{"formula": "beta-Si3N4", "sg": "P63/m", "case": "C on Si's site next to interstitial O", "xc": "hybrid DFT (HSE06)", "remark": "C_Si–O_i(0) can rearrange into a lower defect; C_Si–O_i can rearrange into a lower defect", "metastable (0/-1) CTL above the VBM [eV]": 3.15, "metastable (0/-1) CTL below the CBM [eV]": 2.62}
{"formula": "bixbyite In2O3", "sg": "Ia-3", "case": "Mg on In's site next to a vacancy of In", "xc": "hybrid DFT (HSE06)", "metastable (-2/-3) CTL above the VBM [eV]": 2.40, "metastable (-2/-3) CTL below the CBM [eV]": 0.20}